- the reaction MoO(NH2)Cl4* → MoO(HCl)(NH)Cl3* on Mo/N-terminated β-Mo2N(001): rev-vdW-DF2 d_TS(N-H), breaking bond 2.05 Å, TS Cl···H distance (bond formation) 1.33 Å, magnitude of the imaginary vibrational wavenumber at the saddle point, slab kept rigid 277 cm⁻¹, q_Bader(ads) at the TS -2.22 e, ZPE difference between transition state and initial state -0.18 eV
- Ti(NH)I2* → Ti(HI)NI* on N/Ti-terminated TiN(100): rev-vdW-DF2 d_TS(N-H), breaking bond 2.53 Å, TS I···H distance (bond formation) 1.68 Å, magnitude of the imaginary vibrational wavenumber at the saddle point, slab kept rigid 487 cm⁻¹, q_Bader(ads) at the TS -0.33 e, ZPE difference between transition state and initial state -0.15 eV
- reaction NH* → H* + N* on N-terminated ε-TaN(10-11): rev-vdW-DF2 d_TS(N-H), breaking bond 1.46 Å, magnitude of the imaginary vibrational wavenumber at the saddle point, slab kept rigid 1283 cm⁻¹, q_Bader(ads) at the TS -1.40 e, ZPE difference between transition state and initial state -0.15 eV